First-principles data

(Be, Sn)-codoped w-AlN with Be on 16.7% and Sn on 16.7% of cation sites, stress-free, Al32Be8Sn8N48 SQS supercell, one configuration, monodomain by HSE (remark: not checked against measurements) -> stiffness coefficient C11 359 GPa, stiffness coefficient C12 127 GPa, stiffness coefficient C13 105 GPa, stiffness coefficient C33 343 GPa, stiffness coefficient C44 106 GPa